Simulation summary

1. otherwise clean Si(001)-2×1, band of the twist of SiH2 bonded to two Si (mixed with the motion of the slab's own bonds; one mode per cell) at the reacting site before the step SiH2* → Si* + H2(g) (bridging the two atoms of one dimer (Si and Si)), 2.4 nm² cell: GGA-PBEsol (remark: not checked against measurements; rough, from few k-points) integrated IR absorption intensity per cell, summed over both in-plane polarisations 2.2 km/mol
2. reaction IrCp(CO)2* → IrCp(CO)* + CO* on Ir(211): optB88-vdW//rev-vdW-DF2 (remark: this method puts whole depositions too far uphill; a pose with a barely broken bond is lower) ΔE of reaction with adsorbates at infinite separation -0.70 eV
3. amorphous HfO2 with 6.7 OH per nm², reaction MoO2Cl2 → MoO2Cl* + Cl* at a full inhibitor layer of (dimethylamino)trimethylsilane (bound by SiMe3(NMe2) + H* → SiC3H9* + C2H7N; 2.5 per nm²), 1.19 nm² cell, gas at 10 Pa: transition-state theory on rev-vdW-DF2//r2SCAN+rVV10 (remark: not checked against measurements; in the adsorbed product the ligand only bridges to the surface; one patch of a glass that a learned potential made; the product can fall back, so it assumes a further step that takes 1 s; with estimated vibrations) log10 of the net turnover frequency in s⁻¹ at 250 °C, neglecting competing reactions -13.3, log10 of the net turnover frequency in s⁻¹ at 400 °C, neglecting competing reactions -13.4, log10 of the net turnover frequency in s⁻¹ at 550 °C, neglecting competing reactions -13.4
4. the gas-phase reaction SiHF3 → SiF3 + H: ωB97M(2)//PBE0-D3(BJ) reaction enthalpy for bond cleavage at 298 K 419.0 kJ/mol
5. bare Mo(110), C atom (bonded to H and 2 C, and to Mo of the surface; C-C 1.43 to 1.46 Å, C-surface Mo 2.21 Å; one of 2 alike) of intact adsorbed benzaldehyde, coverage 0.89 per nm²: r2SCAN ΔSCF on r2SCAN+rVV10 geometries (remark: its lab check passed, but had no case like this) binding energy E_b of the carbon 1s level with respect to the Fermi energy after calibration to one experimental line 283.99 eV
6. InF + Br⁺ + 2e⁻ channel in the electron ionization of gas-phase InFBr: CCSD(T)//ωB97X-D3(BJ) (remark: not checked against measurements) thermochemical onset at 0 K 12.84 eV
7. the reaction AlH2Br* → AlH2* + Br* on Al-terminated γ-TiAl(110): rev-vdW-DF2 (remark: this method missed its lab check; a bond is so stretched that an adsorbate may be little more than its pieces) activation energy from the adsorbed reactant 0.49 eV
8. clean Ru(0001), reaction MoCl5 → MoCl4* + Cl* at a full inhibitor layer of bis(dimethylamino)dimethylsilane (bound by SiMe2(NMe2)2 → SiC6H17N2* + ½ H2; 1.9 per nm²), 1.57 nm² surface unit cell: rev-vdW-DF2//r2SCAN+rVV10 (remark: not checked against measurements; the inhibitors move aside, over an unknown barrier) energy change of reaction from isolated reactants to adsorbed products -4.02 eV
9. hydroxylated α-cristobalite SiO₂(101) (single silanols, 4.9 OH/nm²), O atom (in C4H10AlO4; bonded to 2 O) of the adsorbed product of the step O-AlMe(OiPr)* + O3 → O-Al(OiPr)(OOOMe)* (earlier: AlMe2(OiPr) monomer binds at O-H and loses Me as CH4), 0.61 nm⁻² coverage: r2SCAN+rVV10 (remark: the product may have lower forms) smallest bond length d(O–O) 1.41 Å, longest O–O bond 1.50 Å, Δz above the uppermost heavy atom of the adsorbate-free surface 1.8 Å
10. bare Ru(0001) vs. a-HfO₂ (6.7 OH/nm²), initial uptake of trichloro(cyclopentadienyl)hafnium after the inhibitor bis(dimethylamino)dimethylsilane (100 Pa; a layer with a one-molecule gap in each cell wherever it stays), precursor partial pressure 10 Pa: transition-state theory on optB88-vdW//r2SCAN+rVV10 (no better than guessing on published processes) (remark: r2SCAN+rVV10 missed its lab check on sticking probabilities; first steps on ideal surfaces, not a film's selectivity; one patch of a glass that a learned potential made; the limits are for a further step that takes 1 s or no time; this approach missed its lab check on selectivity; uptake on HfO2 may be too high; uptake on Ru(0001) may be too high) lower bound on the uptake rate on Ru(0001) relative to that on HfO₂ at 350 °C, as log10 -1.9, upper bound on log10 of the uptake-rate ratio, Ru(0001) to HfO₂, at 350 °C 0.2
11. Mg_Ga at the 180° (101̄0) domain wall in wurtzite GaN, zigzag inversion domain boundary (IDB*), charge state q = -1, one defect per 99 Å² of wall: LDA on r2SCAN+rVV10 geometries (remark: not checked against measurements; uncorrected for its images' field, which can attract the wall) defect-to-DW binding energy (positive means attraction) 0.104 eV, absolute difference in defect energy between the two domains 0.000 eV
12. Si0.5Ge0.5(100)-(2×1), with one H on each dimer atom, after replacing 6.5 H per nm² by I, 1.23 nm² cell: r2SCAN+rVV10 (remark: one random arrangement of the alloy) Q_Bader (mean, before modification) of surface Si that ends up bonded to 1 added I 0.86 e, avg. Bader partial charge, surface Si carrying 1 added I, after modification 0.67 e, mean bond distance ⟨r⟩ before surface treatment for the surviving backbonds to Ge and Si of a surface Si atom to which the treatment attaches 1 I 2.398 Å, mean bond distance ⟨r⟩ after surface treatment for the surviving backbonds to Ge and Si of a surface Si atom with 1 newly attached I 2.385 Å
13. pair of neutral Cr and Br atoms in vacuum, for the lowest-energy unrestricted determinant found: scalar-relativistic r2SCAN S² expectation value at an internuclear distance of 0.25 Å 0.75, S² expectation value at an internuclear distance of 0.3 Å 3.75, S² expectation value at an internuclear distance of 0.35 Å 0.77, S² expectation value at an internuclear distance of 0.4 Å 0.76, S² expectation value at an internuclear distance of 0.45 Å 0.76, S² expectation value at an internuclear distance of 0.5 Å 0.77
14. clean W(110), Hf(NO3)4 adsorbed on a full inhibitor layer of butanethiol (bound by BuSH → C4H9* + S* + ½ H2; 2.7 per nm²), surface cell area 1.48 nm², p = 10 Pa: transition-state theory on optB88-vdW//r2SCAN+rVV10 (remark: not checked against measurements; its electronic state is in doubt; the adsorbed precursor is ionized, so this holds only at about one per cell; with estimated vibrations) log10(θ) at adsorption-desorption equilibrium for the intact molecule, 250 °C, reactions ignored -2.9
15. reaction CoCp(CO)* → Co(Cp)* + CO* on Co/Si-terminated CoSi(100): RPBE//rev-vdW-DF2 (remark: this method puts whole depositions too far uphill) ΔE of reaction with adsorbates at infinite separation -0.76 eV
16. gas-phase reaction Co(SiH3)(CO)4 → Co(CO)4 + SiH3: PBE0-D3(BJ) (remark: not checked against measurements) reaction enthalpy for bond cleavage at 298 K 226.8 kJ/mol, reaction entropy at a temperature of 298 K and a pressure of 1 bar 180 J/(mol K)